DFT results

With HSE06, we obtain for a near-interface H interstitial at Al₂O₃ on In₀.₅Ga₀.₅As(110) (0.1 Å into the amorphous Al2O3 from interface 2, the lower (110) face of In0.5Ga0.5As against Al2O3, bonded to 1 As at charge +1, bonded to 1 As at charge -1) (remark: one site in one model; one charge is only metastable; not converged with the cell's size; this method missed its lab check) a defect transition level (0/-1) above EV of In₀.₅Ga₀.₅As of -0.62 eV, an E_CBM(In₀.₅Ga₀.₅As) − ε(0/-1) of 1.14 eV, an ε(0/-1) − E_VBM, a-Al₂O₃ of 2.66 eV and a (0/-1) charge transition level below the CBM of amorphous Al₂O₃ of 2.78 eV. With HISS, we obtain for a V_As–F complex near the pseudomorphic In₀.₅Ga₀.₅As/InP(001) interface (0.8 Å from interface 1 on the In₀.₅Ga₀.₅As side) (remark: one site in one model; a metastable level in HSE06; its depth differs with its charge; the same calculation in HSE06 missed its lab check) a defect transition level (+1/0) above EV of In₀.₅Ga₀.₅As of 0.05 eV. Calculations on an As vacancy near the pseudomorphic In₀.₅Al₀.₅As/In₀.₅Ga₀.₅As(001) interface (5.1 angstroms inside the In₀.₅Al₀.₅As from interface 1, at a site with 2 Al and 2 In bonds) with HSE06 (remark: one site in one model; one charge is only metastable; the defect moves or rebonds away from this site; includes a wider rearrangement of the stack; not converged with the cell's size; this method missed its lab check) yield a defect transition level (-2/-3) above EV of In₀.₅Ga₀.₅As of 1.11 eV, an E_CBM(In₀.₅Ga₀.₅As) − ε(-2/-3) of -0.59 eV, a defect transition level (-2/-3) above EV of In₀.₅Al₀.₅As of 1.33 eV and an E_CBM(In₀.₅Al₀.₅As) − ε(-2/-3) of 0.01 eV.